Simulation summary

Within r²SCAN on r²SCAN+rVV10 geometries, a vacuum-separated HfO2 (001) slab containing 6 cation layers and constructed from the monoclinic structure (space group P21/c) (2×1 cell, bare, doped with 1 Nb for Hf and 1 N for O per 53 Å² cell, dopants in the second cation layer) (remark: not checked against measurements) is found to have a niobium dissolution energy (monoclinic NbON in, monoclinic HfO2 out) of 0.445 eV per Nb and a change in vacuum-level discontinuity on dopant incorporation (surface near the dopants minus remote surface) of -0.15 eV.